DFT results

formula  space group  case  theory  remark  result
InGaZnO4  P2/m  Tc on Ga's site, Ga and Zn ordered in rows, charge +3, spin 1/2, about Cs symmetry, nucleus: O with 1 Tc at 1.78 Å and 2 Zn at 2.12 Å, 1.78 Å from the atom with the most spin  DD-PBE0 on HSE06 geometries  -  isotropic ¹⁷O hyperfine coupling a -11.1 MHz; axial ¹⁷O hyperfine coupling b (A∥ = a + 2b) -24.8 MHz; quadrupole coupling eQVzz/h of ¹⁷O 5.98 MHz; net spin on the atom (in its Voronoi cell) 0.132 electrons
amorphous SiO<sub>2</sub> film surface with an areal OH density of 4.1/nm²  -  reaction O-H* + RuO4 → O-RuO3(OH)* at a full inhibitor layer of trimethoxy(propyl)silane (bound by Si(nPr)(OMe)3 + H* → SiC5H13O2* + CH4O; 2.8 per nm²), at a gas pressure of 10 Pa, in a 1.45 nm² simulation cell  transition-state theory on optB88-vdW//r²SCAN+rVV10  not checked against measurements; an unconfirmed saddle; one patch of a glass that a learned potential made; the slab has a lower form; with estimated vibrations  log10 of the rate constant of the reaction from the adsorbed state in s⁻¹ (250 °C) -6.2